Computed values

Task: estimate the MS-B86bl result for Cd1 Te3 Zn2 in Cmc2_1, No. 36.
Answer: electron effective mass 0.09 m_e

Q: What does r²SCAN+D3(BJ) give for 2H-niobium(IV) selenide (+4.5% uniaxial strain along [1-100], other dimensions held)?
A: The density of states within about 0.2 eV of the Fermi level is 0.973 states/eV per atom, the energy relative to the unstrained cell is 19.85 meV/atom and the uniaxial stress, positive in tension is 6.155 GPa.

Q: What does TASK give for a two-dimensional crystal of Re2 S2 Se1 Te1 (on the lattice of W2S2SeTe)?
A: The density of states within about 0.2 eV of the Fermi level is 0.329 states/eV per atom.

Task: estimate the r2SCAN result for ScInGaCoO6 in R3.
Answer: formation energy -2.20 eV/atom

Task: estimate the DD-r²SCANH result for Au1 K1 S2 in Cmcm, No. 63.
Answer: computed band gap 2.52 eV

Q: What does BEEF-vdW give for Ba1 Er2 O5 Pd1 in Immm, No. 71 (remark: doubtful: the cell isn't fully relaxed)?
A: The density of states within about 0.2 eV of the Fermi level is 0.920 states/eV per atom, the spin polarisation near the Fermi level is -88.28 % and the largest spin moment on one atom is 2.690 μB.

Q: What does PET-MAD-S 1.6 (machine-learned potential) give for Bi3 Pd1 Sn3 in I4mm, No. 107?
A: The volume is 26.8 Å³/atom.

Task: estimate the PBEsol result for Co1 Fe6 Ni1 in Cmmm, No. 65 (+6.75% shear strain between [010] and [100]).
Answer: magnetic moment 2.05 μB/atom

Task: estimate the PBEsol result for La2 Mn17 in R-3m, No. 166 (remark: doubtful).
Answer: formation energy 0.07 eV/atom

Task: estimate the r2SCAN result for C1 Ge6 Pb5 in Pm, No. 6.
Answer: density 8.043 g/cm³, mean distance to the nearest neighbour 2.576 Å, lattice constant a 8.514 Å, lattice constant b 3.202 Å, lattice constant c 11.24 Å and β of the conventional cell 90.42 °

Q: What does r2SCAN give for Cd2 Zr1 in I4_1/amd, No. 141 (-2.25% biaxial strain in the (001) plane)?
A: The density of states within about 0.4 eV of the Fermi level is 0.837 states/eV per atom, the energy relative to the unstrained cell is 6.850 meV/atom and the mean in-plane stress, positive in tension is -2.280 GPa.

Task: estimate the SevenNet-0 (machine-learned potential) result for Fe1 Sc6 Se2 in P-62m, No. 189.
Answer: bulk modulus 75 GPa

Q: What does PBEsol give for Zn6TiO8 in Fm-3m?
A: The formation energy is -1.69 eV/atom.

Task: estimate the PBEsol result for Mn6C2O in Cmmm.
Answer: density of states within about 0.4 eV of the Fermi level 0.928 states/eV per atom, spin polarisation near the Fermi level 3.44 %, largest spin moment on one atom 2.274 μB and energy relative to the P42/mnm order -3.123 meV/atom

Q: What does PBEsol give for Fe1 Mn4 Pd4 in C2/m, No. 12 (remark: not the ground state)?
A: The density is 9.243 g/cm³, the mean distance to the nearest neighbour is 2.636 Å, the lattice constant a is 8.286 Å, the lattice constant b is 3.882 Å, the lattice constant c is 8.118 Å and the β of the conventional cell is 105.2 °.

Task: estimate the PET-OMat-S (machine-learned potential) result for Al1 Co12 Ga1 Ta2 in I4/mmm, No. 139.
Answer: volume 11.7 Å³/atom